Computed values

| crystal | symmetry | method | result |
|---|---|---|---|
| V3Ir4Al8 | Pm-3m | r2SCAN meta-GGA | G 96.2 GPa; Young's modulus of elasticity 244 GPa; Poisson's ratio (μ) 0.27; density 8.69 g cm⁻³; bulk modulus 178 GPa; universal anisotropy index A^U 0.86 |
| Ir₂NbRu | P4/mmm, No. 123 | r2SCAN meta-GGA | dNN(Ir–Ir) 2.74 Å; NN Nb–Ru separation 2.74 Å |
| AlC₄Ti₈ | I4/m, No. 87 | r2SCAN meta-GGA | mean interband ε″ (800–2500 nm) 28 |
| Sc3CoRh2 | P4/mmm | r2SCAN meta-GGA | Im ε_inter at ħω = 0.5 eV 89; Im ε_inter at ħω = 0.75 eV 46; Im ε_inter at ħω = 1 eV 30; Im ε_inter at ħω = 1.25 eV 25; Im ε_inter at ħω = 1.5 eV 19; Im ε_inter at ħω = 2 eV 11 |
| Ge₃Mg₂Y₂ | C2/m, No. 12 | r2SCAN meta-GGA | color coordinate L* 73; CIELAB a* (+ red, − green) 3; CIELAB b* 3; CIELAB chroma C* 4 |
| A15 IrTi₃ | - | r2SCAN meta-GGA | formation energy -0.61 eV atom⁻¹ |
| AgSnSr₂ | P4/mmm, No. 123 | r2SCAN meta-GGA | electronic DOS at the Fermi energy 0.40 per eV per atom |
| lithium iron arsenide (LiFeAs) | P4/nmm, No. 129 | r2SCAN meta-GGA | Im ε_inter at ħω = 0.5 eV 3.3; Im ε_inter at ħω = 0.75 eV 3.3; Im ε_inter at ħω = 1 eV 6.8; Im ε_inter at ħω = 1.25 eV 14; Im ε_inter at ħω = 1.5 eV 14; Im ε_inter at ħω = 2 eV 16 |